Calculated properties

* CaYPd₄Al₂ (P6̄m2): r2SCAN shortest Pd–Al bond length 2.58 Å, shortest Y–Pd bond length 2.95 Å, shortest Ca–Pd bond length 3.05 Å
* Ba₂NpO₂N₂ (I4/mmm): r2SCAN shortest Np–N bond length 2.12 Å, shortest Np–O bond length 2.18 Å, shortest Ba–O bond length 2.69 Å
* C₈H₉NS (P2₁/c): r²SCAN+rVV10 elastic stiffness constant C44 7.4 GPa, elastic stiffness constant C55 8.6 GPa, elastic stiffness constant C66 5.2 GPa, elastic stiffness constant C15 3.4 GPa, elastic stiffness constant C25 -1.7 GPa, elastic stiffness constant C35 1.8 GPa
* Y₂HfIr₂In₃ (Amm2): r2SCAN spectral reflectance R(λ) at 450 nm 50 %, spectral reflectance R(λ) at 550 nm 56 %, spectral reflectance R(λ) at 633 nm 57 %, spectral reflectance R(λ) at 650 nm 57 %
* La₃Mg₄ (I4/mmm): r2SCAN bulk modulus B 32 GPa
* barium hexafluorophosphate (P1): r²SCAN+rVV10 shifted to the HSE06 gap refractive index n (λ → ∞) 1.41, high-frequency dielectric constant 1.98, 589 nm refractive index 1.41, optical birefringence (λ → ∞) 0.006, birefringence at 589 nm 0.006, Abbe number 130
* Rb₃Cd₂SbO₆ (C2/m), 121Sb Mössbauer spectroscopy: r2SCAN δ_IS (Sb, rel. to InSb) 7.18 mm/s, quadrupole coupling eQV_zz at the Sb site -1.10 mm/s, principal EFG component V_zz at the Sb site 2.52 ×10²¹ V/m², antimony electric field gradient (EFG) asymmetry parameter 0.06
* Rb4In2S5 (P-1): r²SCAN+rVV10 electron effective mass 0.35 mₑ